Ag15ScInP15N32 (space group I-4)
functional: r²SCANh
total magnetic moment per atom: 0.0 μB per atom

Mg3Cd5O8 (space group R-3m)
functional: r²SCAN
total magnetic moment per atom: 0.0 μB per atom

Ta14KSi14N35 (space group P-6, No. 174)
functional: r²SCAN+rVV10
remark: the magnetic order is undecided
total magnetic moment per atom: 0.1 μB per atom

lithium zirconium nitride (Li23Zr12N23) (space group R3, No. 146)
functional: r²SCAN
total magnetic moment per atom: 0.0 μB per atom

Mo6ZnP (space group Pm-3)
functional: r²SCAN
total magnetic moment per atom: 0.0 μB per atom

CsPt2Al2 (space group R-3m)
functional: r²SCAN+rVV10
total magnetic moment per atom: 0.0 μB per atom

Os3Ge3As4 (space group Im-3m)
functional: r²SCAN+rVV10
total magnetic moment per atom: 0.0 μB per atom

lutetium scandium hafnium nitride (Lu7ScHf6N14) (space group R-3, No. 148)
functional: PBEsol
total magnetic moment per atom: 0.0 μB per atom

Ca3PI3 (space group I4132, No. 214)
functional: r²SCAN
total magnetic moment per atom: 0.0 μB per atom

ordered W0.5Mo0.5O3 (space group P21, No. 4)
functional: r²SCAN
total magnetic moment per atom: 0.0 μB per atom

HfNa2GeO5 (space group P21/c, No. 14)
functional: r²SCAN+rVV10
total magnetic moment per atom: 0.0 μB per atom

CuAlF6 (space group C2/m)
functional: r²SCAN+rVV10
total magnetic moment per atom: 0.0 μB per atom

Hf6Sc2RbCsN10 (space group Pm, No. 6)
functional: r²SCAN
total magnetic moment per atom: 0.0 μB per atom

rubidium copper beryllium telluride (RbCuBeTe2) (space group Cmme, No. 67)
functional: r²SCAN+rVV10
total magnetic moment per atom: 0.0 μB per atom

Na2CaAl2SiO12P2 (space group I41/acd, No. 142)
functional: r²SCAN
total magnetic moment per atom: 0.0 μB per atom

sodium indium antimonide (NaIn6Sb6) (space group R-3m, No. 166)
functional: r²SCAN+rVV10
total magnetic moment per atom: 0.0 μB per atom